Simulation summary

DFT (r2SCAN) predicts that Sc6O2N in #148 has a bulk modulus of 108 GPa.

DFT (r2SCAN) predicts that LaScCo4B4 in #123 has a field gradient Vzz (La) of -25.7 ×10²¹ V/m², a field gradient's asymmetry (La) of 0.00, a quadrupole coupling size (La) of 128 MHz, a highest NQR line (La) of 27.4 MHz, a field gradient Vzz (Sc) of -4.71 ×10²¹ V/m² and a field gradient's asymmetry (Sc) of 0.00.

DFT (r2SCAN) gives Ta3AlB8 in #191 (remark: metallic, and in good metals electrons carry most of the heat) an electronic thermal conductivity by Wiedemann Franz at 300 K of 47 W/(m K), a bulk over shear modulus of 1.60, a longitudinal sound speed of 6.94 km/s, a transverse sound speed of 4.05 km/s, a mean sound speed of 4.49 km/s, a Debye temperature of 643 K and a minimum lattice thermal conductivity of 1.9 W/(m K).

DFT (r2SCAN) gives Sc2Hf2Co3 in R-3m an electrons per atom (filled shells, Sc 3d) of 1.9, a band centre from the Fermi level (filled shells, Sc 3d) of -2.03 eV, an electrons per atom (filled shells, Hf 5d) of 3.1, a band centre from the Fermi level (filled shells, Hf 5d) of -2.10 eV, an electrons per atom (filled shells, Co 3d) of 7.9 and a band centre from the Fermi level (filled shells, Co 3d) of -2.06 eV.

r2SCAN+U gives VO in #59 an energy above hull of 0.0 meV/atom and a density of 5.55 g/cm³. In the lab, VO (cubic, defect NaCl type, Fm-3m) shows a density of 5.76 g/cm³.

DFT (r2SCAN) predicts that Ti2CoNi in P4/mmm has a volume of 13 Å³ per atom.

DFT (r2SCAN) predicts that AgCu2F6 in P21/c has an electron mass (along b) of 4.9 m_e, an electron mass (at 9° from c) of 19 m_e and an electron mass (at 9° from the normal to the bc plane) of 38 m_e.

r2SCAN+rVV10 predicts that CsNdZnSe3 in #63 has a formation energy of -1.6 eV per atom.

DFT (r2SCAN) predicts that AcAlNpO6 in #149 has a site moments (Np) of 1.02 μB and a site moments (O) of -0.04 μB.

DFT (r2SCAN) predicts that Mo8P5 in #6 has a bulk modulus of 244 GPa.

DFT (r2SCAN) predicts that ScNiB3 in #63 has a reflectance (450 nm) of 46 %, a reflectance (550 nm) of 53 %, a reflectance (633 nm) of 53 % and a reflectance (650 nm) of 54 %.

DFT (r2SCAN) gives Y2(CN2)3 in #167 an electron effective mass of 1.70 electron masses.

r2SCAN+U predicts that CaAcPuO6 in #163 has an electrons per atom (filled shells, Pu 5f) of 4.7, a band centre from the valence band top (filled shells, Pu 5f) of -1.82 eV, an electrons per atom (filled shells, O 2p) of 4.6 and a band centre from the valence band top (filled shells, O 2p) of -1.87 eV.

DFT (r2SCAN) predicts that Ca2Ir4ZnSi3 in P-4m2 has an interband ε2 (3 eV) of 11 and an interband ε2 (5 eV) of 5.7.

DFT (r2SCAN) predicts that Ti6NbPt5 in P2/m has a mean Bader charge (Ti) of 1.40 e, a mean Bader charge (Nb) of -0.06 e and a mean Bader charge (Pt) of -1.67 e.

r2SCAN shifted to the HSE06 gap predicts that SrHf(PO4)2 in C2/c has an onset of direct absorption at 1 per μm of 7.02 eV, a computed onset above band gap of 0.07 eV, an onset of direct absorption at 10 per μm of 7.37 eV, a direct absorption at 589 nm of 0.00 per μm and an efficiency of an ideal solar cell 0.5 μm thick by direct absorption of 0.0 %.